First-principles data

1. VCrMn2 [Fm-3m]: r2SCAN interband ε2 (3 eV) 15, interband ε2 (5 eV) 10
2. NiPdPt4 [P4/mmm]: r2SCAN volume 14.5 Å³/atom
3. Fe3Co3Ni2 [Immm]: r2SCAN mean Bader basin volume (Fe) 10.7 Å³, mean Bader basin volume (Co) 11.6 Å³, mean Bader basin volume (Ni) 11.4 Å³
4. Tl3UNp2Te6 [C2/m]: r2SCAN+rVV10 shifted to the HSE06 gap refractive index at 589 nm (nearly perpendicular to the ab plane) 3.19, refractive index at 589 nm (along b) 3.39, refractive index at 589 nm (at 8° from a) 3.63